First-principles data

DFT (LDA) gives tetragonal PuOs2Si2 (I4/mmm, tetragonal) a density of states within about 0.2 eV of the Fermi level of 2.189 states/eV per atom, a spin polarisation near the Fermi level of 73.89 % and a largest spin moment on one atom of 4.740 μB.